[r²SCAN+rVV10] P63mc CdBr2(0001) [4H polytype] on P42/mmc PtS(101): W_sep = 0.260 J/m^2, d_min (film–substrate) = 3.39 Å, interface dipole = -0.241 eV
[r²SCAN+rVV10] SiO2(001) [P41212] deposited on InSe(0001) [P63/mmc], lattice match 2: W_sep = 0.486 J/m^2, d_min (film–substrate) = 2.13 Å, interface dipole = 2.39 eV
[r²SCAN+rVV10] Fm-3m Al(100) on Pm-3m BaNbO3(100): W_sep = 1.78 J/m^2, d_min (film–substrate) = 2.04 Å, work function difference (Al minus BaNbO3) = 1.98 eV
[r²SCAN+rVV10] PbTiO3(100) [P4mm] deposited on InGaAs2(100) [P-4m2] [zincblende (110)]: W_sep = 0.698 J/m^2, d_min (film–substrate) = 2.22 Å, interface dipole = -0.306 eV
[r²SCAN+rVV10] SrO(100) [Fm-3m] deposited on HfO2(100) [P42/nmc], lattice match 3: W_sep = 1.05 J/m^2, d_min (film–substrate) = 2.09 Å, interface dipole = -1.83 eV
[r²SCAN+rVV10] Cu(111) [Fm-3m] deposited on BaHCl(001) [P4/nmm] (remark: this method failed a lab check: work of separation): W_sep = 0.511 J/m^2
[r²SCAN+rVV10] I41/amd TiO2(101) on R-3 MgTiO3(01-12): W_sep = 1.38 J/m^2, d_min (film–substrate) = 1.86 Å, interface dipole = 1.28 eV
[r²SCAN+rVV10] P-6m2 NbN(10-10) on Fm-3m CaSe(100), fit 2 (remark: this method failed a lab check: work of separation): W_sep = 0.489 J/m^2